First-principles data

| crystal | space group | case | theory | remark | result |
|---|---|---|---|---|---|
| tetragonal LuSbO₄ | I4₁/amd, No. 141 | - | PET-MAD-S 1.6+D3(BJ) (machine-learned potential) | - | atomic volume 14.0 Å3/atom |
| tetragonal UCoP₂ | P4/nmm, No. 129 | [001] axis strained uniaxially by +1% | HSE06 | - | DOS within ~0.2 eV of EF 0.382 states/eV per atom; spin polarisation near the Fermi level -5.70 %; maximum spin magnetic moment on a single atom 1.818 μB |
| cubic Hf₄BP₃ | Pm3̄m, No. 221 | under an applied pressure of 3 GPa | HSE06 | - | theoretical bandgap energy 0.00 eV |
| hexagonal EuF₃ | P6₃/m, No. 176 | - | HSE06 | - | maximum spin magnetic moment on a single atom 5.874 μB |
| trigonal Ti₂N₂Se | P3̄m1, No. 164 | - | TM | - | atomic volume 12.8 Å3/atom |
| Ca2In6Cd | P-3m1 | on the lattice of Sr2In6Cd | r²SCAN | - | DOS within ~0.2 eV of EF 0.395 states/eV per atom |
| triclinic C₁₈H₄F₄N₄Se₄ | P1̄, No. 2 | - | r²SCAN+D4 | without LO-TO splitting | highest phonon wavenumber at q = 0 (without LO–TO splitting) 3218 cm^-1 |
| tetragonal Li₄TiS₄ | I4̄2m, No. 121 | - | PET-OMAD-S (machine-learned potential) | - | single-crystal elastic constant C44 9.06 GPa; Poisson's ratio (Hill) 0.293; longitudinal acoustic velocity (polycrystalline average) 4.709 km s⁻¹; polycrystalline transverse sound velocity 2.546 km s⁻¹; elastic-constant Debye temperature TD 312.0 K |